First-principles data

MoCl<sub>4</sub>(a) → MoCl<sub>3</sub>(a) + Cl(a) on the Mo(110) surface with a preadsorbed chlorine density of 5.3 atoms/nm², 1.12 nm² cell / optB88-vdW//rev-vdW-DF2 (remark: the same calculation in rev-vdW-DF2 missed its lab check on clean surfaces' barriers; the layer rearranges into a higher form than its reference, and a lower one may exist; further bonds break past the saddle) / apparent activation energy relative to the gas-phase reactant -3.45 eV / E<sub>TS</sub>(covered) − E<sub>TS</sub>(clean), both relative to the gas phase 2.02 eV
gaseous HfCp2(OH)2, name: bis(cyclopentadienyl)dihydroxohafnium / ωB97X-D3(BJ) / stockholder (Hirshfeld) charge on Hf 0.60 e / Hirshfeld charge of each Cp ring -0.04 e / q<sub>Hirshfeld</sub> per OH ligand -0.26 e
Y,F-codoped polar orthorhombic Hf<sub>0.5</sub>Zr<sub>0.5</sub>O<sub>2</sub> (Pca2₁) with Y on 6.25% of cation sites and F on 3.12% of anion sites, stress-free, one quasi-random Hf15Zr15Y2O62F2 cell / HSE06 (remark: not checked against measurements) / computed VBM–CBM gap (counting any defect levels) 5.7 eV
bare Si0.5Ge0.5(100), with buckled dimers (p(2×2)), C atom (in C4H12NSi; bonded to 3 H and N; one of 2 alike) of reacted SiMe2(NMe2)2 (split into C4H12NSi (on Ge and Si) and C2H6N (on Si)), coverage 0.82 per nm² / r²SCAN ΔSCF on r²SCAN+rVV10 geometries (remark: its lab check passed, but had no case like this; one random arrangement of the alloy; other products may be lower) / C 1s binding energy (referenced to the vacuum level of the adsorbate-free surface, calibrated to one measured line) 290.96 eV
Si<sub>2</sub>N<sub>2</sub>O with an amorphous structure, reaction Si-N + HBr → Si-Br + H-N of one molecule with one Si-N bond, at one 1.87 Å bond picked for a low product, with the attacked Si bonded to 1 O and 3 N, and the leaving N to 3 Si at angles of 89° and 153° to the bond / transition-state theory on r²SCAN+rVV10 (remark: not checked against measurements; a learned potential made the glass; may be several orders of magnitude too high; no tunnelling or back reaction) / log10 rate coefficient (s⁻¹, molecule already at the bond, 25 °C) -8.3 / log10 of the reaction rate per bond in s⁻¹ at 25 °C, in equilibrium with the gas at 1 bar -24.4
the reaction Co(acac)2(g) + 2 SiH2I2(g) → CoSi2(s) + 3 C2H2(g) + 4 CO(g) + 6 H2(g) + 2 I2(g), acac: acetylacetonate / RPBE//rev-vdW-DF2 (remark: this method missed its lab check, putting depositions too far uphill) / ΔE<sub>el</sub> for the reaction 12.77 eV / ΔG<sub>rxn</sub> (200 °C, each gas at 1 bar) 3.35 eV / ΔG<sub>rxn</sub> (300 °C, each gas at 1 bar) 1.69 eV / ΔG<sub>rxn</sub> (400 °C, each gas at 1 bar) 0.03 eV
hexagonal GaN, N<sub>i</sub> center, charge 0, spin 1/2, about Cs symmetry, nucleus: Ga with 4 N at 1.88 to 1.94 Å, 1.88 Å from the atom with the most spin / r²SCAN on HSE06 geometries / e²qQ/h for ⁶⁹Ga 20.9 MHz / site spin magnetisation (Voronoi-cell integration) -0.005 electrons
reaction CH<sub>3</sub>NCH<sub>2</sub>* + O* → CH<sub>3</sub>NCH* + OH* on the W(110) surface / RPBE//rev-vdW-DF2 / activation energy relative to the separately adsorbed reactants 1.61 eV